Q: What does GLLB-SC give for tetragonal TeMoO6 (P4/mbm, No. 127) (under an applied pressure of 5 GPa)?
A: The calculated band-gap energy is 1.75 eV.